Within r2SCAN on r2SCAN+rVV10 geometries, a freestanding (010)-oriented HfO2 thin film 6 cation layers thick, cut from the ferroelectric orthorhombic Pca2_1 phase (polar axis c, 2×1 cell, bare, doped with 2 Gd for Hf and 1 O vacancy per 53 Å² cell, dopants in the outermost cation layer at the face with the higher vacuum level before doping) (remark: not checked against measurements) is found to have an E_sol (from bixbyite Gd2O3, releasing m-HfO2) of -0.181 eV per Gd and a ΔE_vac(doped) − ΔE_vac(undoped), both taken as the originally higher-E_vac face minus the originally lower one of -1.90 eV.